C3Hf2Ta2 (C2/m, monoclinic) by r²SCAN => calculated density 13.59 g/cm^3, mean nearest-neighbour distance 2.183 angstrom, average distance between Hf and its 4 nearest neighbours 2.263 angstrom
pentaniobium trisilicide (Nb5Si3) (Fmmm, orthorhombic), substitutional vanadium impurity at the Nb site (4-fold site), 1 in 20 by HISS => density of states within about 0.4 eV of the Fermi energy 0.306 states/eV per atom